{"formula": "SnGeO2", "sg": "P4mm", "case": "-3% biaxial strain in the (001) plane", "xc": "r2SCAN+rVV10", "wavenumber of the lowest-lying optical phonon at the Brillouin zone centre (negative if imaginary) [cm⁻¹]": 114.6}
{"formula": "monoclinic BeCsBrCl2", "sg": "Cc", "xc": "r2SCAN+D3(BJ)", "wavenumber of the lowest-lying optical phonon at the Brillouin zone centre (negative if imaginary) [cm⁻¹]": 35.41, "mean electronic dielectric constant ε_∞": 2.683, "zero-frequency electronic refractive index (directional average)": 1.638}
{"formula": "cubic InPd3", "sg": "Pm-3m", "xc": "LDA", "mean density of states in a window of roughly ±0.2 eV centred on E_F [states/eV per atom]": 0.808, "mean Fermi speed [10⁵ m/s]": 3.621}
{"formula": "rhombohedral YAlO3 (yttrium orthoaluminate)", "sg": "R32", "xc": "HSE06", "theoretical band gap E_g [eV]": 5.87}